Calculations on the I_Te defect (site 1 of 3) in orthorhombic Ag2SnTe3 (#43) (site fraction 1/12) with PET-OMat-S (machine-learned potential) yield a substitution energy of 0.13 eV. With PBEsol+DMFT, we obtain for tetragonal CsRu2As2 (#139) a largest lasting moment of a d shell in the paramagnet of 0.137 μB, a largest instantaneous moment of a d shell of 1.503 μB and a mass enhancement of the quasiparticles of 1.190. Calculations on N substituting for Se (site 2 of 4) in Zn2SSe (Pm) (1 in 8) with PET-OMAD-S (machine-learned potential) yield a substitution energy of 2.29 eV. Calculations on the (010) surface of monoclinic YHOS (#11) (3.9 Å thin film) with MACE-MPA-0 (machine-learned potential) yield a surface energy of 0.56 J/m2. Calculations on the Ta_Zn defect in 2H-zinc(II) selenide (Ta doping level: 4.17%) with DD-r2SCANH (remark: doubtful: the k-mesh, or the interpolation on it, may be too coarse) yield a largest spin moment on one atom of 1.298 μB. Calculations on the (100) surface of orthorhombic YNiAl2 (#65) (8.3 Å thin film) with HSE06 hybrid DFT (remark: doubtful: it includes the strain energy of another functional's geometry) yield a surface energy of 1.59 J/m2. With SCAN+rVV10, we obtain for the (111) surface of L12-ordered CoPt3 (8.8 Å thin film) a density of states within about 0.2 eV of the Fermi level of 0.854 states/eV per atom, a spin polarisation near the Fermi level of -14.50 % and a largest spin moment on one atom of 2.292 μB. With DFT (PBEsol), we obtain for the neutral Vac_S defect (next to 2 In, 1 Mg and 1 V) in rhombohedral Mg2VIn3S8 (#166) (28-atom supercell, elemental reference states) a defect formation energy of 2.41 eV.